Calculated properties

Within PBEsol, a neutral native Al interstitial (Al_i) in Ag3Al5 (P2/m, #10) (32-atom cell, Ag-rich) (remark: doubtful) is found to have a formation enthalpy of 2.59 eV.